Simulation summary

* C, substitutional oxygen impurity (OC) in a sheet, 1 in 32: DFT (PBEsol) lattice parameter a 2.459 angstrom, vertical distance between the top and bottom atoms 0.000 angstrom, average distance from the impurity site to the 3 nearest atoms 1.476 angstrom, per-atom area change ΔA/A_0 -0.068 %
* GaScO₃ (C2/m, monoclinic): DFT (PBE) lattice parameter a 12.96 angstrom, b-axis length 3.194 angstrom, cell parameter along the c axis 6.005 angstrom, theoretical density 4.453 g/cc, mean distance to the closest neighbouring atom 1.908 angstrom, β (conventional cell) 102.4 deg
* GaInSb₂ (P-4m2, tetragonal): DFT (PBE) lattice parameter a 4.544 angstrom, cell parameter along the c axis 19.32 angstrom
* Tl2VCS (P-6m2): DFT (PBE) lattice parameter a 3.526 angstrom, cell parameter along the c axis 9.499 angstrom
* Sn₃Ge₃N₈ (R-3m, rhombohedral): DFT (PBEsol) lattice parameter a 6.120 angstrom, cell parameter along the c axis 14.96 angstrom
* NiCo₂Si₆ (P-3m1, trigonal): DFT (PBE) lattice parameter a 3.808 angstrom, cell parameter along the c axis 9.273 angstrom, theoretical density 4.921 g/cc, mean distance to the closest neighbouring atom 2.304 angstrom, shortest nearest-neighbor distance 2.283 angstrom
* TaTiO₄ (Cmmm, orthorhombic), antimony replacing tantalum (SbTa), under -1% of biaxial strain in the (100) plane ({110} on the underlying tetragonal axes), 1 in 4: DFT (PBEsol) lattice parameter a 6.713 angstrom, b-axis length 6.680 angstrom, cell parameter along the c axis 2.954 angstrom, average distance from the impurity site to the 6 nearest atoms 2.136 angstrom, ΔV_atom/V_atom 1.059 %
* cubic perovskite NiKF₃: DFT (r2SCAN) lattice parameter a 4.007 angstrom, theoretical density 3.995 g/cc, mean distance to the closest neighbouring atom 2.169 angstrom, Ni–neighbour distance averaged over the 6 closest atoms 2.003 angstrom; vs measured: a = 4.018 Å (cubic perovskite), density 3.99 g/cm³ (perovskite)